Calculated properties

We ran rev-vdW-DF2 on trigonal ordered MoSe0.5Te1.5 (space group P3m1, no. 156) (+0.5% biaxial strain parallel to (0001)) and found that its E_strained − E_unstrained is 0.551 meV per atom and its half-trace of the in-plane stress tensor (compression negative) is 0.772 GPa.
We ran optB88-vdW on AuAg9In2 (space group Cmmm) (+1.6% uniaxial strain along [100]) (remark: doubtful) and found that its E_strained − E_unstrained is 1.474 meV per atom.
We ran MACE-MPA-0+D3(BJ) (machine-learned potential) on VSnS4 (space group P3m1) (-2.25% biaxial strain in the (0001) plane, other dimensions held) and found that its E_strained − E_unstrained is 10.91 meV per atom and its half-trace of the in-plane stress tensor (compression negative) is -4.206 GPa.
When orthorhombic MnO6RbV (space group Imma, no. 74) (+0.75% biaxial strain parallel to (100)) is calculated with SevenNet-0 (machine-learned potential), the E_strained − E_unstrained is 0.674 meV per atom and the half-trace of the in-plane stress tensor (compression negative) is 1.029 GPa.
When Li4H4SeSO10 (space group P1) (-1% uniaxial strain along [100]) is calculated with GGA-PBEsol, the E_strained − E_unstrained is 0.272 meV per atom and the applied uniaxial stress (σ > 0 for tension) is -0.447 GPa.
We ran PET-OMat-S+D3(BJ) (machine-learned potential) on orthorhombic CuF8Ir (space group Imm2, no. 44) (-2.25% [100] uniaxial strain, lateral dimensions fixed) and found that its E_strained − E_unstrained is 2.473 meV per atom and its applied uniaxial stress (σ > 0 for tension) is -2.698 GPa.
We ran PET-OMat-S+D3(BJ) (machine-learned potential) on Zn5Se2Te3 (space group I-4m2) (-3% uniaxial strain along [001]) and found that its E_strained − E_unstrained is 2.810 meV per atom and its applied uniaxial stress (σ > 0 for tension) is -1.119 GPa.
When monoclinic ordered Si0.5Ge0.5 (space group Pm, no. 6) (+1% biaxial strain parallel to (001)) is calculated with GGA-PBE, the E_strained − E_unstrained is 2.485 meV per atom and the half-trace of the in-plane stress tensor (compression negative) is 1.794 GPa.